We ran r²SCAN+rVV10 on the ligand transfer F* + SiHCl(CH3)2 → Cl* + SiHF(CH3)2, which hands Cl to a top Hf atom (originally bonded to 5 F and 1 O) on amorphous HfO2 (6.7 F nm⁻²) (1.19 nm² slab cell) (remark: this method missed its lab check on barriers; a higher saddle may lie on the way; a more strongly bound state lies off this path; one patch of a glass that a learned potential made; the barrier may be largely the molecule's release from another site; the surface is metastable, as it has a lower form) and found that its maximum energy climb along the path through desorption, from any state to a later one is 1.04 eV.